We ran HISS on regular In-O bonding site near the all-amorphous interface of Al₂O₃ on In₃GaZn₂O₈ (1.7 Å into the amorphous In3GaZn2O8 from interface 1, total charge 0, reaction: among the atoms of In-O + HF, a step that breaks In-O, Zn-O, O-Al and O-H and forms Ga-F, In-O, In-O and O-H) (remark: one path at one site in one model; not checked against measurements) and found that its EFS − EIS is -1.02 eV.

We ran HSE06 on an In DB (neighbors: 2 P, 1 O) near the HfO₂/InP(001) interface (In-terminated InP) (0.9 Å into the InP from interface 2, the lower cation-terminated (001) face of InP against HfO2, total charge +1, reaction: In-H + H in a bond of the channel → bare In + H2) (remark: one path at one site in one model; the bonds that change differ from those named; the reactants have a lower arrangement; the products have a lower arrangement; not checked against measurements) and found that its EFS − EIS is -0.81 eV.